DFT results

| Crystal | Symmetry | Method | Result |
|---|---|---|---|
| PuBr5Cl | Cm | r²SCAN+rVV10 | Pu 6d partial density of states at the Fermi level per eV per Pu atom 0.015; Pu 5f partial density of states at the Fermi level per eV per Pu atom 0.24; Br 4p partial density of states at the Fermi level per eV per Br atom 0.23; Cl 3p partial density of states at the Fermi level per eV per Cl atom 0.071 |
| ScHfBi | I4/mmm | DFT-r2SCAN | Sc 3d partial density of states at the Fermi level per eV per Sc atom 1.41; Hf 5d partial density of states at the Fermi level per eV per Hf atom 1.14; Bi 6s partial density of states at the Fermi level per eV per Bi atom 0.007; Bi 6p partial density of states at the Fermi level per eV per Bi atom 0.080 |
| La5Pb3As | P63/mcm | DFT-r2SCAN | La 5d partial density of states at the Fermi level per eV per La atom 0.20; La 4f partial density of states at the Fermi level per eV per La atom 0.012; Pb 6s partial density of states at the Fermi level per eV per Pb atom 0.003; Pb 6p partial density of states at the Fermi level per eV per Pb atom 0.055; As 4s partial density of states at the Fermi level per eV per As atom 0.001; As 4p partial density of states at the Fermi level per eV per As atom 0.023 |
| Zr12RhIn3 | P4/mmm | DFT-r2SCAN | Zr 4d partial density of states at the Fermi level per eV per Zr atom 1.07; Rh 4d partial density of states at the Fermi level per eV per Rh atom 0.90; In 5s partial density of states at the Fermi level per eV per In atom 0.024; In 5p partial density of states at the Fermi level per eV per In atom 0.28 |
| Sr2PdZn4Si3 | P-4m2 | DFT-r2SCAN | Sr 4d partial density of states at the Fermi level per eV per Sr atom 0.47; Pd 4d partial density of states at the Fermi level per eV per Pd atom 0.19; Zn 3d partial density of states at the Fermi level per eV per Zn atom 0.014; Si 3p partial density of states at the Fermi level per eV per Si atom 0.38 |
| SrCaPd | P21/m | r²SCAN+rVV10 | Sr 4d partial density of states at the Fermi level per eV per Sr atom 0.59; Ca 3d partial density of states at the Fermi level per eV per Ca atom 0.31; Pd 4d partial density of states at the Fermi level per eV per Pd atom 0.069 |
| Mg6Zn2In | Immm | DFT-r2SCAN | Zn 3d partial density of states at the Fermi level per eV per Zn atom 0.006; In 5s partial density of states at the Fermi level per eV per In atom 0.062; In 5p partial density of states at the Fermi level per eV per In atom 0.42 |
| HfTiPdAg | P4mm | DFT-r2SCAN | Hf 5d partial density of states at the Fermi level per eV per Hf atom 0.48; Ti 3d partial density of states at the Fermi level per eV per Ti atom 0.85; Pd 4d partial density of states at the Fermi level per eV per Pd atom 0.095; Ag 4d partial density of states at the Fermi level per eV per Ag atom 0.032 |
| Ba4Ga3Si20 clathrate | - | DFT-r2SCAN | Ba 5d partial density of states at the Fermi level per eV per Ba atom 0.99; Ga 4s partial density of states at the Fermi level per eV per Ga atom 0.066; Ga 4p partial density of states at the Fermi level per eV per Ga atom 0.28; Si 3p partial density of states at the Fermi level per eV per Si atom 0.42 |
| SrRhZn11 | C2/m | DFT-r2SCAN | Sr 4d partial density of states at the Fermi level per eV per Sr atom 1.06; Rh 4d partial density of states at the Fermi level per eV per Rh atom 0.55; Zn 3d partial density of states at the Fermi level per eV per Zn atom 0.009 |
| LaAu6Ga4 | P-6m2 | DFT-r2SCAN | La 5d partial density of states at the Fermi level per eV per La atom 0.85; La 4f partial density of states at the Fermi level per eV per La atom 0.089; Au 5d partial density of states at the Fermi level per eV per Au atom 0.10; Ga 4s partial density of states at the Fermi level per eV per Ga atom 0.074; Ga 4p partial density of states at the Fermi level per eV per Ga atom 0.36 |
| TmNiGe3 | Cmmm | DFT-r2SCAN | Tm 5d partial density of states at the Fermi level per eV per Tm atom 0.40; Ni 3d partial density of states at the Fermi level per eV per Ni atom 0.27; Ge 4s partial density of states at the Fermi level per eV per Ge atom 0.023; Ge 4p partial density of states at the Fermi level per eV per Ge atom 0.14 |
| Ti4Fe2Ga5 | P2/m | DFT-r2SCAN | Ti 3d partial density of states at the Fermi level per eV per Ti atom 0.68; Fe 3d partial density of states at the Fermi level per eV per Fe atom 0.48; Ga 4s partial density of states at the Fermi level per eV per Ga atom 0.022; Ga 4p partial density of states at the Fermi level per eV per Ga atom 0.21 |
| Y3CrGa3Ge2 | P-62m | DFT-r2SCAN | Y 4d partial density of states at the Fermi level per eV per Y atom 0.32; Cr 3d partial density of states at the Fermi level per eV per Cr atom 0.30; Ga 4s partial density of states at the Fermi level per eV per Ga atom 0.010; Ga 4p partial density of states at the Fermi level per eV per Ga atom 0.11; Ge 4s partial density of states at the Fermi level per eV per Ge atom 0.012; Ge 4p partial density of states at the Fermi level per eV per Ge atom 0.085 |
| Ta5W4Pt | P4/mmm | DFT-r2SCAN | Ta 5d partial density of states at the Fermi level per eV per Ta atom 0.47; W 5d partial density of states at the Fermi level per eV per W atom 0.49; Pt 5d partial density of states at the Fermi level per eV per Pt atom 0.40 |
| ScCu6Si2 | P4/mmm | DFT-r2SCAN | Sc 3d partial density of states at the Fermi level per eV per Sc atom 0.68; Cu 3d partial density of states at the Fermi level per eV per Cu atom 0.11; Si 3p partial density of states at the Fermi level per eV per Si atom 0.26 |
| BaAu2Al3 | C2/m | DFT-r2SCAN | Ba 5d partial density of states at the Fermi level per eV per Ba atom 0.49; Au 5d partial density of states at the Fermi level per eV per Au atom 0.082; Al 3p partial density of states at the Fermi level per eV per Al atom 0.40 |
| SrPtZn2Al | Imm2 | DFT-r2SCAN | Sr 4d partial density of states at the Fermi level per eV per Sr atom 0.65; Pt 5d partial density of states at the Fermi level per eV per Pt atom 0.20; Zn 3d partial density of states at the Fermi level per eV per Zn atom 0.009; Al 3p partial density of states at the Fermi level per eV per Al atom 0.57 |
| Pt12In3Sb | P4/mmm | DFT-r2SCAN | Pt 5d partial density of states at the Fermi level per eV per Pt atom 0.65; In 5s partial density of states at the Fermi level per eV per In atom 0.12; In 5p partial density of states at the Fermi level per eV per In atom 0.057; Sb 5s partial density of states at the Fermi level per eV per Sb atom 0.008; Sb 5p partial density of states at the Fermi level per eV per Sb atom 0.061 |
| USn4Se7 | Cm | r²SCAN+rVV10 | U 6d partial density of states at the Fermi level per eV per U atom 0.17; U 5f partial density of states at the Fermi level per eV per U atom 0.93; Sn 5s partial density of states at the Fermi level per eV per Sn atom 0.19; Sn 5p partial density of states at the Fermi level per eV per Sn atom 0.069; Se 4p partial density of states at the Fermi level per eV per Se atom 0.21 |
| Sr2Cu4Sn3Ge | P-4m2 | DFT-r2SCAN | Sr 4d partial density of states at the Fermi level per eV per Sr atom 0.38; Cu 3d partial density of states at the Fermi level per eV per Cu atom 0.12; Sn 5s partial density of states at the Fermi level per eV per Sn atom 0.050; Sn 5p partial density of states at the Fermi level per eV per Sn atom 0.54; Ge 4s partial density of states at the Fermi level per eV per Ge atom 0.090; Ge 4p partial density of states at the Fermi level per eV per Ge atom 0.41 |
| CuMnCr4Se8 | F-43m | DFT-r2SCAN | Cu 3d partial density of states at the Fermi level per eV per Cu atom 0.36; Mn 3d partial density of states at the Fermi level per eV per Mn atom 0.13; Cr 3d partial density of states at the Fermi level per eV per Cr atom 0.17; Se 4p partial density of states at the Fermi level per eV per Se atom 0.30 |
| Pt2AgIn2 | P4/mbm | DFT-r2SCAN | Pt 5d partial density of states at the Fermi level per eV per Pt atom 0.24; Ag 4d partial density of states at the Fermi level per eV per Ag atom 0.040; In 5s partial density of states at the Fermi level per eV per In atom 0.065; In 5p partial density of states at the Fermi level per eV per In atom 0.31 |
| ScRh6SiP3 | P-6 | DFT-r2SCAN | Sc 3d partial density of states at the Fermi level per eV per Sc atom 0.53; Rh 4d partial density of states at the Fermi level per eV per Rh atom 0.69; Si 3p partial density of states at the Fermi level per eV per Si atom 0.21; P 3p partial density of states at the Fermi level per eV per P atom 0.31 |